First-principles data

When Cu2SnS3 (Cc, monoclinic) (+1% uniaxial strain along [001]) is calculated with PBEsol, the strain energy per atom is 0.484 meV per atom and the axial stress under uniaxial loading (tensile positive) is 0.797 GPa.
When ottemannite (Sn2S3) (+1.5% uniaxial strain along [010], other dimensions held) is calculated with r2SCAN, the strain energy per atom is 1.533 meV per atom and the axial stress under uniaxial loading (tensile positive) is 1.297 GPa.